* Pd3TaTeSe7 (Pm), on the lattice of Pt3TaTeSe7: HSE06+D3(BJ) average DOS within approximately ±0.4 eV of the Fermi level 0.279 states/eV per atom
* Co6PtGe4 (P3m1), +3% biaxial strain in the (0001) plane, other dimensions held: DFT (LDA) average DOS within approximately ±0.4 eV of the Fermi level 1.222 states/eV per atom, spin polarization P close to the Fermi level -34.99 %, highest spin moment of any atom 1.363 Bohr magnetons
* monoclinic Mn2Co2PtNi3 (C2/m, No. 12): DFT-HSE06 (remark: not the ground state) average DOS within approximately ±0.4 eV of the Fermi level 0.331 states/eV per atom, highest spin moment of any atom 4.047 Bohr magnetons
* tetragonal Ta5Ga3 (I4/mcm, No. 140): DFT-r2SCAN average DOS within approximately ±0.4 eV of the Fermi level 0.536 states/eV per atom
* tetragonal Zr5PtFe4 (P4/mmm, No. 123), moments aligned ferromagnetically: DFT (LDA) average DOS within approximately ±0.4 eV of the Fermi level 0.846 states/eV per atom, highest spin moment of any atom 0.000 Bohr magnetons
* trigonal Sn4Cd2STe5 (P3m1, No. 156), lattice parameters set to Sn4Ge2STe5 values: DFT-HSE06 average DOS within approximately ±0.4 eV of the Fermi level 0.095 states/eV per atom
* orthorhombic Ta5CrMn6 (Immm, No. 71): SCAN+rVV10 average DOS within approximately ±0.4 eV of the Fermi level 0.545 states/eV per atom
* hexagonal La5ZnPb3 (P6_3/mcm, No. 193), -1.6% biaxial strain parallel to (0001): r2SCAN+rVV10 average DOS within approximately ±0.4 eV of the Fermi level 1.021 states/eV per atom, energy difference ΔE with respect to the unstrained lattice 6.167 meV atom⁻¹, average in-plane normal stress (+ tensile, − compressive) -1.955 GPa
* orthorhombic HfTaNbWSi2 (Amm2, No. 38): r2SCAN+rVV10 average DOS within approximately ±0.4 eV of the Fermi level 0.586 states/eV per atom
* tetragonal NbMoO5 (P4/n, No. 85), lattice parameters set to VMoO5 values: DFT-PBEsol average DOS within approximately ±0.4 eV of the Fermi level 0.354 states/eV per atom
* orthorhombic Mo2NbW5 (Cmmm, No. 65): optB88-vdW average DOS within approximately ±0.4 eV of the Fermi level 0.493 states/eV per atom
* MgMoS4 (P2/c): TASK average DOS within approximately ±0.4 eV of the Fermi level 0.135 states/eV per atom